[DFT-HSE06] InGaZnO4 (P2/m), Ag on Ga's site, Ga and Zn ordered in rows, charge +1, spin 1/2, about Cs symmetry, nucleus: O with 2 Zn at 1.99 to 2.00 Å, 1 Ga at 2.14 Å and 1 Ag at 2.25 Å, with the most spin: ¹⁷O HFC principal value Aii (lowest in magnitude) = 52.2 MHz, ¹⁷O principal hyperfine coupling constant (middle by magnitude) = 52.4 MHz, ¹⁷O A-tensor eigenvalue of largest magnitude = -241 MHz, core-polarization contribution to the ¹⁷O isotropic hyperfine coupling constant = 84.3 MHz
[DFT-HSE06] HfZrO4 (Pc), interstitial O next to interstitial O, polar orthorhombic phase, Hf and Zr in alternate (001) planes, charge +1, spin 1/2, about C1 symmetry, nucleus: O with 1 O at 1.43 Å, 1 Zr at 2.10 Å and 1 Hf at 2.13 Å, part of the defect, 2.58 Å from the atom with the most spin (remark: this charge is never the stable one): ¹⁷O HFC principal value Aii (lowest in magnitude) = 3.12 MHz, ¹⁷O principal hyperfine coupling constant (middle by magnitude) = 3.64 MHz, ¹⁷O A-tensor eigenvalue of largest magnitude = -6.49 MHz, core-polarization contribution to the ¹⁷O isotropic hyperfine coupling constant = 2.26 MHz
[DFT-HSE06] C-type Y₂O₃, missing Y atom, charge +1, spin 1, on the Y site with 6 O at a mean 2.28 Å, about C1 symmetry, nucleus: O with 3 Y at 2.15 to 2.26 Å, 3.29 Å from the atom with the most spin (remark: the state is in doubt): ¹⁷O HFC principal value Aii (lowest in magnitude) = 0.22 MHz, ¹⁷O principal hyperfine coupling constant (middle by magnitude) = 0.50 MHz, ¹⁷O A-tensor eigenvalue of largest magnitude = -4.76 MHz, core-polarization contribution to the ¹⁷O isotropic hyperfine coupling constant = 1.46 MHz
[DFT-HSE06] α-quartz GeO₂, B on the Ge site, charge +1, spin 1, about C1 symmetry, nucleus: O with 1 B at 1.44 Å and 1 Ge at 1.81 Å, 2.41 Å from the atom with the most spin (remark: a lower, rearranged state exists): ¹⁷O HFC principal value Aii (lowest in magnitude) = 0.10 MHz, ¹⁷O principal hyperfine coupling constant (middle by magnitude) = 20.7 MHz, ¹⁷O A-tensor eigenvalue of largest magnitude = -71.5 MHz, core-polarization contribution to the ¹⁷O isotropic hyperfine coupling constant = 32.0 MHz
[DFT-HSE06] monoclinic HfO₂, Fe on the Hf site, charge +1, spin 5/2, about C1 symmetry, nucleus: O with 1 Fe at 1.98 Å and 3 Hf at 2.18 to 2.46 Å, 1.98 Å from the atom with the most spin: ¹⁷O HFC principal value Aii (lowest in magnitude) = -0.90 MHz, ¹⁷O principal hyperfine coupling constant (middle by magnitude) = -5.18 MHz, ¹⁷O A-tensor eigenvalue of largest magnitude = -6.15 MHz, core-polarization contribution to the ¹⁷O isotropic hyperfine coupling constant = 0.36 MHz
[DFT-HSE06] α-quartz SiO₂, complex of Al on the Si site and interstitial Cu, charge +1, spin 1/2, about C1 symmetry, nucleus: O with 2 Si at 1.68 Å and 1 Cu at 1.92 Å, 1.92 Å from the atom with the most spin: ¹⁷O HFC principal value Aii (lowest in magnitude) = -18.1 MHz, ¹⁷O principal hyperfine coupling constant (middle by magnitude) = -18.2 MHz, ¹⁷O A-tensor eigenvalue of largest magnitude = -39.3 MHz, core-polarization contribution to the ¹⁷O isotropic hyperfine coupling constant = 4.56 MHz
[DFT-HSE06] bixbyite In₂O₃, O interstitial, charge -1, spin 1/2, about C1 symmetry, nucleus: O with 4 In at 2.15 to 2.43 Å and 1 O at 2.23 Å, part of the defect and with the most spin (remark: this charge is never the stable one): ¹⁷O HFC principal value Aii (lowest in magnitude) = 63.0 MHz, ¹⁷O principal hyperfine coupling constant (middle by magnitude) = 63.3 MHz, ¹⁷O A-tensor eigenvalue of largest magnitude = -249 MHz, core-polarization contribution to the ¹⁷O isotropic hyperfine coupling constant = 90.1 MHz
[DFT-HSE06] alpha-Al₂O₃, interstitial Fe, charge 0, spin 1, about S6 symmetry, nucleus: O with 4 Al at 1.86 to 1.98 Å, 4.65 Å from the atom with the most spin, mean of 6 alike: ¹⁷O HFC principal value Aii (lowest in magnitude) = -0.71 MHz, ¹⁷O principal hyperfine coupling constant (middle by magnitude) = -0.72 MHz, ¹⁷O A-tensor eigenvalue of largest magnitude = -1.19 MHz, core-polarization contribution to the ¹⁷O isotropic hyperfine coupling constant = 0.03 MHz
[DFT-HSE06] wurtzite ZnO (P63mc), Ga on Zn's site next to a vacancy of Zn, charge +1, spin 1, about Cs symmetry, nucleus: O with 4 Zn at 1.95 to 1.99 Å, 3.02 Å from the atom with the most spin, mean of 2 alike: ¹⁷O HFC principal value Aii (lowest in magnitude) = 0.84 MHz, ¹⁷O principal hyperfine coupling constant (middle by magnitude) = 0.87 MHz, ¹⁷O A-tensor eigenvalue of largest magnitude = -8.51 MHz, core-polarization contribution to the ¹⁷O isotropic hyperfine coupling constant = 2.59 MHz
[DFT-HSE06] tetragonal SrTiO3 (I4/mcm), vacancy of Sr next to interstitial H, charge 0, spin 1/2, about C1 symmetry, nucleus: O with 2 Ti at 1.88 to 1.98 Å and 3 Sr at 2.61 to 2.78 Å, 2.77 Å from the atom with the most spin (remark: this charge is never the stable one; some of the distortion may be the host's own): ¹⁷O HFC principal value Aii (lowest in magnitude) = 0.05 MHz, ¹⁷O principal hyperfine coupling constant (middle by magnitude) = -0.10 MHz, ¹⁷O A-tensor eigenvalue of largest magnitude = -17.6 MHz, core-polarization contribution to the ¹⁷O isotropic hyperfine coupling constant = 4.91 MHz
[DFT-HSE06] beta-Ga₂O₃ (C2/m), complex of F on the O site and a missing Ga atom, charge -1, spin 1/2, on the Ga site with 4 O at a mean 1.84 Å and the O site with 3 Ga at a mean 1.91 Å, about Cs symmetry, nucleus: O with 4 Ga at 1.88 to 2.10 Å, 2.73 Å from the atom with the most spin, mean of 2 alike: ¹⁷O HFC principal value Aii (lowest in magnitude) = 0.10 MHz, ¹⁷O principal hyperfine coupling constant (middle by magnitude) = 0.22 MHz, ¹⁷O A-tensor eigenvalue of largest magnitude = -14.0 MHz, core-polarization contribution to the ¹⁷O isotropic hyperfine coupling constant = 3.66 MHz
[DFT-HSE06] anatase (TiO₂), complex of Al on the Ti site and a missing O atom, charge +2, spin 1/2, about C1 symmetry, nucleus: O with 3 Ti at 1.93 to 2.00 Å, 2.71 Å from the atom with the most spin (remark: the defect's images may have set the spin's place): ¹⁷O HFC principal value Aii (lowest in magnitude) = -2.05 MHz, ¹⁷O principal hyperfine coupling constant (middle by magnitude) = -2.20 MHz, ¹⁷O A-tensor eigenvalue of largest magnitude = -21.1 MHz, core-polarization contribution to the ¹⁷O isotropic hyperfine coupling constant = 5.23 MHz
[DFT-HSE06] Si₂N₂O (Cmc2₁), complex of C on the N site and a missing N atom, charge -1, spin 1/2, about C1 symmetry, nucleus: O with 2 Si at 1.62 to 1.64 Å, 1.64 Å from the atom with the most spin: ¹⁷O HFC principal value Aii (lowest in magnitude) = -25.0 MHz, ¹⁷O principal hyperfine coupling constant (middle by magnitude) = -25.8 MHz, ¹⁷O A-tensor eigenvalue of largest magnitude = -45.3 MHz, core-polarization contribution to the ¹⁷O isotropic hyperfine coupling constant = 4.68 MHz
[DFT-HSE06] rutile SnO₂, N on the O site, charge +2, spin 1/2, about C1 symmetry, nucleus: O with 1 N at 1.40 Å and 3 Sn at 2.20 to 2.44 Å, 1.4 Å from the atom with the most spin (remark: this charge is never the stable one): ¹⁷O HFC principal value Aii (lowest in magnitude) = 8.26 MHz, ¹⁷O principal hyperfine coupling constant (middle by magnitude) = 11.7 MHz, ¹⁷O A-tensor eigenvalue of largest magnitude = -50.2 MHz, core-polarization contribution to the ¹⁷O isotropic hyperfine coupling constant = 13.4 MHz
[DFT-HSE06] monoclinic ZrO₂, Fe on the Zr site, charge 0, spin 2, about C1 symmetry, nucleus: O with 1 Fe at 2.03 Å and 2 Zr at 2.08 to 2.14 Å, 2.03 Å from the atom with the most spin (remark: the ground state is unsure): ¹⁷O HFC principal value Aii (lowest in magnitude) = -14.0 MHz, ¹⁷O principal hyperfine coupling constant (middle by magnitude) = -16.3 MHz, ¹⁷O A-tensor eigenvalue of largest magnitude = -27.5 MHz, core-polarization contribution to the ¹⁷O isotropic hyperfine coupling constant = 5.25 MHz